Simulation summary

* hydroxylated α-cristobalite SiO₂(101) (single silanols, 4.9 OH/nm²), O atom (in C7H5O2Ru; bonded to C; one of 2 alike) of the adsorbed product of the step O-H* + RuCpEt(CO)2 → O-Ru(C5H5)(CO)2* + C2H6, adsorbate coverage of 0.61 per nm²: r2SCAN+rVV10 (remark: the product may have lower forms) bond length O-C 1.14 Å, height above the adsorbate-free surface's top heavy atom 1.2 Å
* clean monoclinic HfO₂(-111) surface, O atom (in C5HF6O2; bonded to C, and to Hf of the surface; one of 2 alike) of reacted hexafluoroacetylacetone (enol) (split into C5HF6O2 (on Hf) and H (on O)), adsorbate coverage of 0.76 per nm²: r2SCAN+rVV10 (remark: other products may be lower) bond length O-C 1.24 Å, bond length O-Hf (to the surface) 2.20 Å, height above the adsorbate-free surface's top heavy atom 1.3 Å
* Mo(110), with half a layer of O in threefold hollows (2×1), O atom (bonded to C and Hf, and to 2 Mo of the surface) of intact adsorbed Hf(OMe)4, coverage 0.89 per nm²: r2SCAN+rVV10 bond length O-C 1.45 Å, bond length O-Hf 2.21 Å, shortest bond length O-Mo (to the surface) 2.36 Å, longest bond length O-Mo (to the surface) 2.52 Å, height above the adsorbate-free surface's top heavy atom 1.0 Å